Simulation summary

* methylated amorphous SiO2 (a model of SiOCH), with 2.8 Si-CH3 and 1.4 OH per nm², carrying the product of O-H* + Ru(C6H6)(chd) → O-Ru(C6H6)(chd·H)*, reaction Ru(C6H6)(chd·H)* + H2 → Ru(chd·H)(H2)* + C6H6 (with further changes of bonds), 1.45 nm² cell, gas at 10 Pa: transition-state theory on HSE06-D3(BJ)//r2SCAN+rVV10 (remark: not checked against measurements; a lower path may exist; one patch of a glass that a learned potential made; other bonds change too; the slab may have a lower form) log10(net TOF / s⁻¹) at 150 °C, without competing reactions -8.0, log10(net TOF / s⁻¹) at 250 °C, without competing reactions -5.6, log10(net TOF / s⁻¹) at 350 °C, without competing reactions -4.0, log10(net TOF / s⁻¹) at 450 °C, without competing reactions -2.8
* clean Si(001)-(2×1), reaction SiH3Cl(g) → SiH3* + Cl* (dissociative adsorption; the two halves go to facing atoms of two dimer rows) at whichever two nearby dimer atoms give the lowest path (bare Si and bare Si), 2.36 nm² cell: r2SCAN+rVV10 ΔZPE_ads before reaction 0.03 eV
* gas-phase dissociation Ta(O)Me → TaO + CH3: ωB97M-V//ωB97X-D3(BJ) (remark: not checked against measurements; spin-contaminated) bond dissociation energy (BDE) at 0 K 2.60 eV
* Si(OH)3-OGe(OH)3 + H2O (aqueous Si–O cleavage, SiGe oxide cluster model), 3 further explicit waters, in pure water, associative path: PBE0-D3(BJ)/SMD//B3LYP-D4 (remark: this method missed its lab check; the change with temperature is unreliable) log10 of the pseudo-first-order Eyring rate constant per bond in s⁻¹ at 80 °C in pure water 0.5, log10 of the pseudo-first-order Eyring rate constant per bond in s⁻¹ at 160 °C in pure water 0.7
* F-containing a-Al2O3 after O → 2 F exchange at 5.4 O/nm² (rearranged structure), 1.11 nm² cell: rev-vdW-DF2//r2SCAN+rVV10 (remark: a rebuilt layer, which a real surface needn't reach; one patch of a glass that a learned potential made) shift of the vacuum level from the unmodified surface, relative to the potential deep in the slab -0.21 eV
* amorphous In-Ga-Zn-O (In:Ga:Zn = 1:3:6), O atom (neighbours Ga at 1.92 Å (which has 3 O), Zn at 1.95 Å (4 O), Zn at 2.09 Å (4 O), Zn at 2.11 Å (4 O); 2.79 Å from the defect) at an O vacancy (charge +1; the missing O was bonded to 1 In, 2 Ga and 1 Zn; nearest metals Ga at 1.7 Å, Zn at 2.2 Å, In at 2.6 Å, Ga at 2.8 Å and Ga at 3.1 Å): r²SCAN (remark: a learned potential made the glass; this form is never the stable one in HSE06) s-channel spin population in the atom's projector augmented-wave sphere 0.010 electrons, p-orbital spin population in the atom's PAW sphere 0.056 electrons
* amorphous Si3N4 with 4.3 NH2 and 4.3 NH per nm², tricarbonyl(2,3-dimethylbutadiene)ruthenium adsorbed on a full inhibitor layer of acetic acid (bound by AcOH + NH2* → C2H3O2* + NH3; 4.3 per nm²), less one molecule per cell,, 1.16 nm² cell: r2SCAN+rVV10 (remark: not checked against measurements; one patch of a glass that a learned potential made; the slab has a lower form) adsorption energy for molecular (undissociated) adsorption, negative if favourable -0.78 eV
* InGaZnO4 in a low-density amorphous state at 5.24 g/cm³, O atom (bonded to 1 In, 1 Ga and 2 Zn; 3.12 Å from the defect) at interstitial H (charge +1; as a hydroxyl; nearest metals Ga at 2.4 Å, Zn at 2.5 Å, Ga at 2.7 Å, Ga at 3.4 Å and Zn at 3.5 Å): LAK on r2SCAN geometries (remark: such values missed their lab check; a learned potential made the glass; the sign means little, as η is near 1) electric quadrupole coupling constant C_Q of the O-17 nucleus 1.51 MHz